First-principles data

crystal	symmetry	system	functional	remark	result
Au3Ag3Sn2	Pm	+4.5% shear strain between [001] and [010]	vdW-DF-C09	doubtful	N(E) within ~0.2 eV of EF 0.300 states/eV per atom
Sn3S4Se2	-	sheet, +0.5% biaxial strain in its plane	GGA-PBEsol	doubtful	electron effective mass 0.34 mₑ